Simulation summary

DFT-PBEsol gives La2Rh2In (space group P4/mbm) an average linear CTE at 300 K from full quasi-harmonic PBEsol calculations of 16.7 ×10⁻⁶ K⁻¹.
DFT-PBEsol gives CsCl-type TbTl an average linear CTE at 300 K from full quasi-harmonic PBEsol calculations of 17.7 ×10⁻⁶ K⁻¹, a fraction of the positive thermal expansion canceled by negative-Grüneisen modes at 300 K (PBEsol) of 0.0 % and an adiabatic temperature rise per unit pressure at 300 K (PBEsol) of 8.9 K/GPa.
DFT-PBEsol predicts that CaCu4P2 (space group P42/mnm) has an average linear CTE at 300 K from full quasi-harmonic PBEsol calculations of 17.0 ×10⁻⁶ K⁻¹, a fraction of the positive thermal expansion canceled by negative-Grüneisen modes at 300 K (PBEsol) of 0.0 % and a bulk modulus at 0 K times the square of the mean linear thermal expansion coefficient at 300 K (PBEsol) of 28.5 J/(m³ K²).
DFT-PBEsol gives TbNiAl (space group P-62m) an average linear CTE at 300 K from full quasi-harmonic PBEsol calculations of 13.1 ×10⁻⁶ K⁻¹ and a fraction of the positive expansion contribution compensated by NTE modes (mode Grüneisen parameter γ_i < 0) at 300 K, calculated with PBEsol of 0.0 %.
DFT-PBEsol predicts that DyMg5CuAg3 (space group R3m) has an average linear CTE at 300 K from full quasi-harmonic PBEsol calculations of 25.6 ×10⁻⁶ K⁻¹, a fraction of the positive thermal expansion canceled by negative-Grüneisen modes at 300 K (PBEsol) of 0.0 % and a mean linear CTE mismatch vs 21 × 10⁻⁶/K at 300 K (PBEsol) of 0.9 ×10⁻⁶ K⁻¹.
DFT-PBEsol gives B2 LaMg (space group Pm-3m) an average linear CTE at 300 K from full quasi-harmonic PBEsol calculations of 13.7 ×10⁻⁶ K⁻¹ and a fraction of the positive thermal expansion canceled by negative-Grüneisen modes at 300 K (PBEsol) of 2 %.
DFT-PBEsol predicts that Zr5Pb3P (space group P63/mcm) has an average linear CTE at 300 K from full quasi-harmonic PBEsol calculations of 10.3 ×10⁻⁶ K⁻¹ and a fraction of the positive thermal expansion canceled by negative-Grüneisen modes at 300 K (PBEsol) of 0.0 %.
PBEsol, fully quasi-harmonic predicts that Ti2AlB2 (space group Cmmm) has an average linear CTE at 300 K from full quasi-harmonic PBEsol calculations of 7.6 ×10⁻⁶ K⁻¹.
DFT-PBEsol predicts that PmDyHg2 (space group Fm-3m) has an average linear CTE at 300 K from full quasi-harmonic PBEsol calculations of 14.7 ×10⁻⁶ K⁻¹ and a fraction of the positive expansion contribution compensated by NTE modes (mode Grüneisen parameter γ_i < 0) at 300 K, calculated with PBEsol of 6 %.
DFT-PBEsol gives ScRu2Si2 (space group I4/mmm) an average linear CTE at 300 K from full quasi-harmonic PBEsol calculations of 7.2 ×10⁻⁶ K⁻¹, a fraction of the positive thermal expansion canceled by negative-Grüneisen modes at 300 K (PBEsol) of 2 % and an absolute value of the mean linear thermal expansion coefficient at 300 K (PBEsol) of 6.9 ×10⁻⁶ K⁻¹.
PBEsol, fully quasi-harmonic predicts that PmAlSi (space group I41md) has an average linear CTE at 300 K from full quasi-harmonic PBEsol calculations of 10.1 ×10⁻⁶ K⁻¹.
DFT-PBEsol gives Y2AlSi2 (space group Immm) an average linear CTE at 300 K from full quasi-harmonic PBEsol calculations of 11.0 ×10⁻⁶ K⁻¹ and a fraction of the positive thermal expansion canceled by negative-Grüneisen modes at 300 K (PBEsol) of 0.0 %.